Task: estimate the HSE result for triclinic ordered Zn₀.₈Cd₀.₂S₀.₆Te₀.₄ (No. 1) (remark: doubtful: it includes the strain energy of another functional's geometry).
Answer: energy of mixing ΔE_mix (reference states: Zn₅S₃Te₂ and Cd₅S₃Te₂, both in space group C2) 7.222 meV per atom